Calculations on the magnesium nickel phosphide Mg2Ni3P (No. 166) with phonons alone in r2SCAN, at 300 K yield a r2SCAN electron mean free path at 300 K, including any spin-orbit correction of 7.3 nm and a r2SCAN electron-phonon resistivity at 300 K, SOC-corrected where applicable of 16.08 μΩ·cm.

Calculations on Mg2HgZnS4 (I-42m) (temperature: 300, mass of: Hg, mass: 24.3) with Boltzmann equation in r2SCAN+rVV10, with Hg's mass set to 24.3 yield a relative coherence contribution to the lattice thermal conductivity at 300 K (BTE, r2SCAN, one element's mass changed) of 2.89 %, a 4-phonon to total scattering rate ratio τ_4ph⁻¹/τ_tot⁻¹ for heat-carrying modes with one element's mass rescaled (phonon BTE, r2SCAN, 300 K) of 20.6 %, a Λ50 at 300 K (phonon BTE, r2SCAN, mass of one element changed) of 57.2 nm, a r2SCAN phonon thermal conductivity in the a direction at 300 K from Boltzmann transport theory with one element's mass artificially altered of 8.02 W m-1 K-1, a r2SCAN lattice thermal conductivity κ_lat in the b direction at 300 K from the Boltzmann transport equation with one element's mass altered of 8.02 W m-1 K-1 and a c-axis lattice thermal conductivity at 300 K from the Boltzmann transport equation in r2SCAN with the atomic mass of one element altered of 6.91 W m-1 K-1.

With Boltzmann equation in r2SCAN, we obtain for Mg5CdO6 (C2/m) an anisotropy factor κ_lat(max)/κ_lat(min) at T = 300 K from the BTE with the r2SCAN meta-GGA of 1.23, a r2SCAN BTE phonon thermal conductivity κph in the direction of poorest heat conduction at 300 K of 8.16 W m-1 K-1, a r2SCAN Boltzmann-equation mean phonon linewidth relative to frequency at 300 K of 1.57 % and a direction-averaged lattice contribution to the thermal conductivity at 300 K from Boltzmann transport theory at the r2SCAN level of 9.15 W m-1 K-1.

Calculations on Pd2Sb (Cmc21) with DFT (r2SCAN) yield an atomic volume of 17.6 Å^3/atom.

With r2SCANh, we obtain for indium tellurate (In2TeO6) (No. 150) an E_f of -1.58 eV atom⁻¹.

Calculations on epsilon-Hf3N2 with the Boltzmann equation for a metal (on r2SCAN's electron-phonon coupling, with PBEsol's spin-orbit correction) yield a r2SCAN electron mean free path at 300 K, including any spin-orbit correction of 7.3 nm, an electron-phonon resistivity ρe-ph at T = 300 K of 30.89 μΩ·cm, a r2SCAN square-wire resistivity ρ (w = 8 nm, T = 300 K, any SOC correction included) of 40.3 μΩ·cm, a r2SCAN Drude scattering time τ of electrons at 300 K, including any SOC correction of 13.0 fs, a resistivity along the most resistive direction divided by that along the least resistive (r²SCAN, any spin-orbit correction included) of 1.76 and a r2SCAN electron-phonon resistivity at 300 K in the lowest-resistivity direction, including any SOC correction of 22.01 μΩ·cm.

Calculations on the bismuth iron gallium oxide Bi2FeGaO6 (No. 1) with r2SCAN+U, Reuss's bound at 300 K yield a Reuss bound on the bulk modulus at T = 300 K calculated with r²SCAN+U of 75.6 GPa.

Calculations on MgGaAlTe4 (I-4) with G0W0@r2SCAN (with r2SCAN's spin-orbit coupling added) yield a calculated smallest direct gap from G0W0 with spin-orbit coupling of 2.73 eV and a lowest direct bandgap relative to the fundamental bandgap (one-shot GW with spin-orbit interaction) of 0.27 eV.

With DFT (r2SCAN), we obtain for L21 ErAu2In (remark: 4f moments left out) a magnetic moment per atom of 0.00 μB/atom.

Calculations on Cu2Te2Se (No. 2) with DFT (r2SCAN) yield a G of 17 GPa and an elastic modulus of 44 GPa.

With HSE06+D3, we obtain for the copper zinc gallium telluride CuZn2GaTe4 (No. 121) a calculated energy band gap of 1.87 eV.

With Meep, on r2SCAN+rVV10, we obtain for bcc antimony an image contrast of the mask's dense lines of 93.0 % and a mask-induced best-focus difference between two pitches of 17.6 nm.

With DFT (r2SCAN), we obtain for the rubidium aluminum sulfide RbAlS3 (No. 9) a bulk modulus K of 16 GPa.

Calculations on the (110) surface of Sc3AuO (I4/mcm) with r2SCAN+rVV10 yield an E_surf of 1.79 J m⁻².

With DFT (r2SCAN), we obtain for the scandium nickel silicide ScNi3Si2 (No. 59) a G of 61.1 GPa and an elastic modulus of 164 GPa.

Calculations on Ti8C3N4 (No. 139) with DFT (r2SCAN) yield a volumetric mass density of 5.08 g cm⁻³, a ΔE vs. competing phases of 15 meV/atom, a crystal binding energy relative to isolated atoms of 6.81 eV atom⁻¹ and a density of states at the Fermi energy of 0.25 per eV per atom.

With DFT (r2SCAN), we obtain for CaZnAl3 (I4mm) a r2SCAN square-wire resistivity ρ (w = 8 nm, T = 300 K, any SOC correction included) of 25.7 μΩ·cm, a r2SCAN Drude scattering time τ of electrons at 300 K, including any SOC correction of 20.0 fs, a phonon-limited resistivity at 77 K from the Ziman formula (r2SCAN, including any spin-orbit correction) of 1.25 μΩ·cm, a r²SCAN intraband plasma frequency with spin-orbit coupling correction, if any of 4.80 eV, a temperature coefficient of the phonon-limited resistivity at 300 K (r2SCAN, with any spin-orbit correction) of 0.386 % per K and a resistivity along the most resistive direction divided by that along the least resistive (r²SCAN, any spin-orbit correction included) of 4.90.

Calculations on FePt5 (Cmmm) with DFT (r2SCAN) yield a maximum magnetic moment on an individual atom of 3.56 μ_B, a spontaneous magnetization of 0.68 T, a magnitude of the spin polarisation of the Fermi-level density of states of 15 % and an E(lowest non-FM order) − E(FM) of 36 meV per magnetic atom.

Calculations on the (210) surface of As16S17 (P2) with r2SCAN+rVV10 yield an E_surf of 0.16 J m⁻².

Calculations on Fe4Ir intermetallic (No. 87) with DFT (r2SCAN) yield a G of 88 GPa and an elastic modulus of 230 GPa.

Calculations on MnGe(P2O7)2 (No. 1) with r2SCAN+U yield a maximum magnetic moment on an individual atom of 2.57 μ_B, a spontaneous magnetization of 0.00 T and an E(lowest non-FM order) − E(FM) of -1 meV per magnetic atom.

In the lab, Pd (fcc, Fm-3m) shows a mean surface energy of 2.1 J/m². With DFT (r2SCAN), we obtain for the (0001) surface of hcp palladium (No. 194) an E_surf of 1.46 J m⁻².

Calculations on CoAl5 (I4/mcm) with linear response in r2SCAN yield an electron-phonon coupling constant λ of 0.27.

Calculations on monocalcium aluminate (CaAl2O4) (No. 4) with r2SCANh yield an ε_inf of 2.70, a lowest optical phonon frequency ω_opt(Γ) of 91 cm-1 and a highest zone-centre phonon wavenumber with the longitudinal-optical (LO) correction of 953 cm-1.